Computed values

When substitutional H on the O site (H_{O}) (next to 3 Nb) in zeta-diniobium pentoxide (substitution level 1/20) is calculated with HSE06, the cell parameter a is 12.88 Å, the b lattice parameter is 4.901 Å, the lattice constant c is 5.536 Å, the doped-site bond distance d_avg, averaged over the 3 nearest neighbours is 2.191 Å and the relative change in volume per atom is 0.833 %.

We ran PBEsol on substitutional La on the Ba site (La_{Ba}) in BaCeI4 (C2/c) (substitution level 1/4) and found that its cell parameter a is 10.14 Å, its b lattice parameter is 14.71 Å, its doped-site bond distance d_avg, averaged over the 8 nearest neighbours is 3.359 Å and its relative change in volume per atom is -2.540 %.

When Mo substituting for Sc (13-fold site) in Sc3ZnN (Imma) (16.7% Mo) is calculated with PBEsol, the cell parameter a is 6.093 Å, the b lattice parameter is 8.405 Å, the lattice constant c is 6.112 Å, the doped-site bond distance d_avg, averaged over the 2 nearest neighbours is 2.116 Å and the relative change in volume per atom is -4.189 %.

When Sr2Au2PAs (P-6m2) is calculated with r2SCAN, the cell parameter a is 4.421 Å and the lattice constant c is 8.504 Å.

When substitutional Pb on the In site (Pb_{In}) in Ti6CoIn2 (P-62m) (substitution level 1/6) is calculated with r2SCAN, the cell parameter a is 7.588 Å, the lattice constant c is 3.178 Å, the doped-site bond distance d_avg, averaged over the 11 nearest neighbours is 2.973 Å and the relative change in volume per atom is 0.427 %.

We ran r2SCAN on La2Pt4Zn3Al (P-4m2) and found that its cell parameter a is 4.259 Å and its lattice constant c is 10.61 Å.

When substitutional N on the O site (N_{O}) (site 5 of 5) in Ba2NiTe4O10Cl2 (P-1) (substitution level 1/20) is calculated with r2SCAN, the cell parameter a is 5.445 Å, the b lattice parameter is 7.829 Å, the lattice constant c is 9.075 Å, the doped-site bond distance d_avg, averaged over the 2 nearest neighbours is 1.951 Å and the relative change in volume per atom is 0.147 %.

We ran r2SCAN on Hf substituting for Sc in ScIn2N3 (P-3m1) (1 in 4) and found that its cell parameter a is 3.270 Å, its lattice constant c is 7.987 Å, its doped-site bond distance d_avg, averaged over the 6 nearest neighbours is 2.238 Å and its relative change in volume per atom is 1.058 %.

When substitutional Cd on the Zn site (Cd_{Zn}) in RbZn2BO3Cl2 (R32) (doped with 7.14% cadmium) is calculated with HSE06, the cell parameter a is 4.993 Å, the lattice constant c is 27.94 Å, the doped-site bond distance d_avg, averaged over the 3 nearest neighbours is 2.161 Å and the relative change in volume per atom is 1.080 %.

When Ta substituting for Nb (site 8 of 8) in Nb8As3P5 (Pmm2) (6.25% Ta) is calculated with r2SCAN, the cell parameter a is 3.376 Å, the b lattice parameter is 3.388 Å, the lattice constant c is 23.16 Å, the doped-site bond distance d_avg, averaged over the 6 nearest neighbours is 2.599 Å and the relative change in volume per atom is -0.097 %.

When Hg substituting for Cu (site 2 of 3) in Cu2GaAlO4 (Imm2) (1 in 8) is calculated with r2SCAN, the cell parameter a is 2.910 Å, the b lattice parameter is 23.22 Å, the lattice constant c is 5.053 Å, the doped-site bond distance d_avg, averaged over the 2 nearest neighbours is 2.166 Å and the relative change in volume per atom is 2.611 %.

When LiInF3 (P-1) is calculated with PBEsol, the cell parameter a is 4.993 Å, the b lattice parameter is 5.385 Å, the lattice constant c is 6.593 Å, the density is 3.778 g/cm^3, the nearest-neighbor distance averaged over all atoms is 1.959 Å and the minimum nearest-neighbour distance is 1.860 Å.